Compound, Case, Functional, Remark, Result
"heavily gallium-doped ZnSe (F-43m, 1.4×10²¹ dopant atoms/cm³ on 6.25% of the zinc sites)", "periodic dopants in the neutral charge state, lattice vectors of the r2SCAN-relaxed undoped host, spin-orbit effects omitted", HSE06 on r2SCAN geometries, "not checked against measurements; unreliable, as the coarse k-mesh may polarize the carriers falsely; its carriers are neither clearly free nor bound", spin splitting of the valence band edge (minority minus majority) 0.034 eV
2H-MoTe2 (P63/mmc) containing 1.6×10²¹ cm⁻³ substitutional Ta_Mo defects (12.5% of Mo sites), "ordered uncharged dopants in a bulk layered crystal, r2SCAN+rVV10-optimized lattice of the undoped material, spin-orbit effects ignored", HSE06 on r2SCAN+rVV10 geometries, "not checked against measurements; unreliable, as the coarse k-mesh may polarize the carriers falsely", spin splitting of the valence band edge (minority minus majority) 0.087 eV; spin splitting of the conduction band edge (minority minus majority) 0.023 eV